## orthorhombic Al₃CuRh₂ in Cmmm
DFT (PBEsol) results
lowest optical phonon at the zone centre (negative if imaginary): 74.36 cm⁻¹

## monoclinic HfZrO₄ (hafnium zirconate) in Pc
r2SCAN meta-GGA results
lowest optical phonon at the zone centre (negative if imaginary): 125.6 cm⁻¹
mean electronic relative permittivity: 4.871
long-wavelength refractive index (mean over directions): 2.207